Calculations on In-site Ga (Ga_In) (site 1 of 2) in In2Al4N5As (space group P3m1) (1-in-6 replacement) with SOGGA yield an energy of substitution of -1.43 eV.
Calculations on In-site Cu (Cu_In) in InSiTe3 (space group P-31m) (1-in-6 replacement) with DFT (r2SCAN) (remark: doubtful: it includes the strain energy of another functional's geometry) yield an energy of substitution of 1.98 eV.
With rVV10, we obtain for Te-site Sb (Sb_Te) (site 1 of 4) in VTe2 (space group P-6m2) (12.5% Sb-doped) a lattice parameter a of 3.658 Å, a length of lattice vector c of 27.06 Å, a mean distance between the dopant and its 3 nearest neighbours of 2.835 Å and a relative change in volume per atom of -1.038 %.
With PET-OMAD-S (machine-learned potential), we obtain for the (010) surface plane of Y2PdCuAl4 (space group Amm2) (4.2 Å thick film) a surface energy σ of 1.47 J/m2.